Calculated properties

- AgTe (Pnma): mBJ theoretical minimum direct gap minus fundamental gap with the modified Becke–Johnson potential 0.02 eV
- Pb₂GeS₄ (C2/c): mBJ theoretical minimum direct gap minus fundamental gap with the modified Becke–Johnson potential 0.16 eV
- TlIn₃I₂Br₂ (P2₁/m): mBJ theoretical minimum direct gap minus fundamental gap with the modified Becke–Johnson potential 0.16 eV
- InSb: mBJ theoretical minimum direct gap minus fundamental gap with the modified Becke–Johnson potential 0.00 eV
- Ba₃Th₃Sb₂As₄ (P3̄m1): mBJ theoretical minimum direct gap minus fundamental gap with the modified Becke–Johnson potential 0.28 eV
- Be₃As₂ (I4̄2d): mBJ theoretical minimum direct gap minus fundamental gap with the modified Becke–Johnson potential 0.00 eV
- NaHg₂AlBr₆ (P1): mBJ theoretical minimum direct gap minus fundamental gap with the modified Becke–Johnson potential 0.00 eV
- Cs₂Sn₂O₃ (R3̄m): mBJ theoretical minimum direct gap minus fundamental gap with the modified Becke–Johnson potential 0.00 eV
- PdIBr (P2₁/c): mBJ theoretical minimum direct gap minus fundamental gap with the modified Becke–Johnson potential 0.05 eV
- KSb5S8 (Pc): mBJ theoretical minimum direct gap minus fundamental gap with the modified Becke–Johnson potential 0.02 eV
- LiMnAs (R-3m): mBJ theoretical minimum direct gap minus fundamental gap with the modified Becke–Johnson potential 0.60 eV